First-principles data

Compound & System & Method & Remark & Result \\
\hline
reaction Cu(hfac)2* → Cu(CF3C(O)CC(CF3)O)(hfac)* + H* on Al-terminated θ-CuAl2(001) precovered with 15.9 Al per nm² & 1.83 nm² cell, hfac: hexafluoroacetylacetonate & optB88-vdW//rev-vdW-DF2 & the same calculation in rev-vdW-DF2 missed its lab check on clean surfaces' barriers; it may split as it lands; only an estimate, as no saddle converged & activation barrier from the adsorbed reactant 2.46 eV \\
the reaction SiBr2Cl2* → SiBrCl2* + Br* on Si-terminated hexagonal MoSi2(10-11) & - & r2SCAN+rVV10//rev-vdW-DF2 & the same calculation in rev-vdW-DF2 missed its lab check; the surface itself rearranges & activation barrier from the adsorbed reactant 0.74 eV; energy of the transition state relative to the gas-phase reactant 0.23 eV \\
Ru(C2H5)(CO)2* dissociation into Ru(CO)2* and C2H5* on Ru(0001) & - & optB88-vdW//rev-vdW-DF2 & the same calculation in rev-vdW-DF2 missed its lab check & activation barrier from the adsorbed reactant 0.85 eV \\
CH3N* → CH2N* + H* on the Mo/N-terminated β-Mo2N(001) surface & - & RPBE//rev-vdW-DF2 & - & activation barrier from the adsorbed reactant 0.60 eV \\
TiSi(210) surface reaction CHNH* → CNH* + H* (Si-terminated slab, cell edges b < c < a) & - & optB88-vdW//rev-vdW-DF2 & the same calculation in rev-vdW-DF2 missed its lab check & activation barrier from the adsorbed reactant 0.92 eV \\
elementary step P2_ads → 2 P_ads at the Si-terminated TaSi2(10-12) surface & - & optB88-vdW//rev-vdW-DF2 & the same calculation in rev-vdW-DF2 missed its lab check; the surface itself rearranges & activation barrier from the adsorbed reactant 0.59 eV \\
dissociation of adsorbed CH3N(CH2)CH3 into adsorbed CH3N(CH2)CH2 and H on the Al/Rh-terminated RhAl(110) surface & - & RPBE//rev-vdW-DF2 & - & activation barrier from the adsorbed reactant 0.89 eV \\
the reaction N2* → 2 N* on Mo(110) precovered with 10.7 O per nm² & 1.12 nm² cell & RPBE//rev-vdW-DF2 & the layer has a lower arrangement that the search missed; the barrier may be far too high, as the path may not begin at the reactant's lowest pose; the layer rearranges into a higher form than its reference, and a lower one may exist & activation barrier from the adsorbed reactant 1.85 eV; energy of the transition state relative to the gas-phase reactant 1.60 eV; energy of the transition state less that on the clean surface, both relative to the gas 1.79 eV \\
the reaction Al(C2H5)2Cl* → Al(C2H5)2* + Cl* on Al-terminated Al3Ta(110) & - & RPBE//rev-vdW-DF2 & - & activation barrier from the adsorbed reactant 0.35 eV; energy of the transition state relative to the gas-phase reactant -0.18 eV \\
the reaction AlHCl* → AlCl* + H* on Ir(111) & - & optB88-vdW//rev-vdW-DF2 & the same calculation in rev-vdW-DF2 missed its lab check; a bond is so stretched that an adsorbate may be little more than its pieces & activation barrier from the adsorbed reactant 0.19 eV \\
cleavage of one Al–Cl bond in adsorbed Al(CH3CH(CH2)CH3)Cl2 to give adsorbed Al(CH3CH(CH2)CH3)Cl and Cl on Al-terminated RuAl(100) & - & optB88-vdW//rev-vdW-DF2 & the same calculation in rev-vdW-DF2 missed its lab check & activation barrier from the adsorbed reactant 0.48 eV; energy of the transition state relative to the gas-phase reactant -1.97 eV \\
the reaction NCHCHN* → CHCHN* + N* on Al/Ni-terminated NiAl(110) & - & rev-vdW-DF2 & this method missed its lab check & activation barrier from the adsorbed reactant 1.79 eV \\
Rh(cyclo[C(CHCH3)CHCHCHCH])(chd)* dissociation on Rh(111) (forming Rh(chd)* + cyclo[C(CHCH3)CHCHCHCH]*) & chd: 1,3-cyclohexadiene & rev-vdW-DF2 & this method missed its lab check; the barrier may be far too high, as the path may not begin at the reactant's lowest pose; the saddle is mainly another motion than the bond's breaking & activation barrier from the adsorbed reactant 0.67 eV \\
decomposition AlFI3* → AlI3* + F* over Al-terminated γ-TiAl(110) & - & RPBE//rev-vdW-DF2 & the path may rise further; only an estimate, as no saddle converged; a reactant or product has no intact minimum; further bonds break past the saddle & activation barrier from the adsorbed reactant 1.03 eV \\
the reaction CHNH* → CNH* + H* on Si/Ti-terminated C54-TiSi2(131) (axes a < b < c) & - & r2SCAN+rVV10//rev-vdW-DF2 & the same calculation in rev-vdW-DF2 missed its lab check & activation barrier from the adsorbed reactant 0.92 eV \\
dissociation of adsorbed CH3N(CH2)CH2CN(CH)CH3 into adsorbed CH3N(CH)CH2CN(CH)CH3 and H on the Al/Co-terminated CoAl(110) surface & - & RPBE//rev-vdW-DF2 & - & activation barrier from the adsorbed reactant 0.63 eV \\
cyclo[CH2CH2CH2CH2CH2]* + * → cyclo[CH2CH2CH2CH2CH]* + H* on Al3Sc(111) (Al/Sc-terminated) & - & r2SCAN+rVV10//rev-vdW-DF2 & the same calculation in rev-vdW-DF2 missed its lab check & activation barrier from the adsorbed reactant 1.17 eV; energy of the transition state relative to the gas-phase reactant 0.68 eV \\
the reaction SiI3CH2CHCH2* → CH2CHCH2* + SiI3* on Ni/Si-terminated NiSi(111) & - & optB88-vdW//rev-vdW-DF2 & the same calculation in rev-vdW-DF2 missed its lab check & activation barrier from the adsorbed reactant 1.25 eV; energy of the transition state relative to the gas-phase reactant -0.75 eV \\
the reaction cyclo[CH(SiH2)CHCHCHCH]* → cyclo[CH(SiH)CHCHCHCH]* + H* on Si-terminated CoSi2(111) & - & r2SCAN+rVV10//rev-vdW-DF2 & the same calculation in rev-vdW-DF2 missed its lab check & activation barrier from the adsorbed reactant 0.31 eV \\
the reaction SiI3CH2CHCH2* → CH2CHCH2* + SiI3* on Si-terminated PtSi(011) (axes b < a < c) & - & rev-vdW-DF2 & this method missed its lab check; a much lower path may exist; only an estimate, as no saddle converged & activation barrier from the adsorbed reactant 1.40 eV; energy of the transition state relative to the gas-phase reactant -0.63 eV \\
CH3NH(ads) → CH3(ads) + NH(ads) on Mo3Si(110) with Si termination & - & RPBE//rev-vdW-DF2 & - & activation barrier from the adsorbed reactant 2.12 eV \\
reaction BBB* → B2* + B* on Ru/Si-terminated CsCl-type RuSi(110) & - & optB88-vdW//rev-vdW-DF2 & the same calculation in rev-vdW-DF2 missed its lab check; the surface itself rearranges; the saddle has no imaginary mode on a rigid slab & activation barrier from the adsorbed reactant 1.29 eV \\
transfer of one iodine atom from SiIN(C(CH3)(NCH3))(CH3)* to the Si-terminated (011) face of RhSi (MnP structure, b < a < c) to leave SiN(C(CH3)(NCH3))(CH3)* & - & RPBE//rev-vdW-DF2 & - & activation barrier from the adsorbed reactant 0.17 eV \\
surface reaction SiH2I2* → SiHI2* + H* on the Si-terminated IrSi(011) surface (axes b < a < c) & - & rev-vdW-DF2 & this method missed its lab check; it probably has a faster way to split & activation barrier from the adsorbed reactant 0.02 eV; energy of the transition state relative to the gas-phase reactant -0.73 eV \\
elementary step Ti(NH2)Br4* → TiBr4* + NH2* on TiN(100) with mixed N/Ti termination & - & RPBE//rev-vdW-DF2 & - & activation barrier from the adsorbed reactant 1.13 eV \\
CH4(ads) → CH3(ads) + H(ads) on Si-terminated Mo5Si3(110) & - & RPBE//rev-vdW-DF2 & - & activation barrier from the adsorbed reactant 1.44 eV; energy of the transition state relative to the gas-phase reactant 1.50 eV \\
dissociation of adsorbed HCO into adsorbed CO and H on the Co/Si-terminated CoSi(100) surface & - & rev-vdW-DF2 & this method missed its lab check; the saddle is mainly another motion than the bond's breaking & activation barrier from the adsorbed reactant 0.49 eV \\
reaction H2* → 2 H* on Ni-terminated δ-Ni2Si(100) (axes b < a < c) & - & rev-vdW-DF2 & this method missed its lab check & activation barrier from the adsorbed reactant 0.44 eV; energy of the transition state relative to the gas-phase reactant -0.14 eV \\
reaction TaH2(Cp)* → TaH(Cp)* + H* on N-terminated ε-TaN(10-11) & - & optB88-vdW//rev-vdW-DF2 & the same calculation in rev-vdW-DF2 missed its lab check; the barrier may be too low, as DFT didn't follow the whole path & activation barrier from the adsorbed reactant 0.69 eV \\
reaction EtCpH* → (EtCp)* + H* on Si-terminated NiSi2(111) & EtCpH: 1-ethylcyclopentadiene & optB88-vdW//rev-vdW-DF2 & the same calculation in rev-vdW-DF2 missed its lab check & activation barrier from the adsorbed reactant 1.08 eV; energy of the transition state relative to the gas-phase reactant -0.43 eV \\
AlFI(ads) → AlI(ads) + F(ads) on Al-terminated Al3Ti(110) & - & rev-vdW-DF2 & this method missed its lab check & activation barrier from the adsorbed reactant 0.57 eV \\